Simulation summary

zinc-blende BN, Y-on-B substitution, charge-neutral
functional: DFT-r2SCAN
distance of the yttrium atom from its nominal lattice position: 0.01 Å

wurtzite GaN, Y-on-Ga substitution, charge-neutral
functional: DFT-r2SCAN
distance of the yttrium atom from its nominal lattice position: 0.05 Å

cubic BAs, Y-on-B substitution, charge-neutral defect, Y relaxed from the lattice site to an interstitial-like position next to a vacancy
functional: DFT-r2SCAN
distance of the yttrium atom from its nominal lattice position: 1.01 Å

ZB GaAs, Y-on-Ga substitution, charge-neutral
functional: DFT-r2SCAN
distance of the yttrium atom from its nominal lattice position: 0.00 Å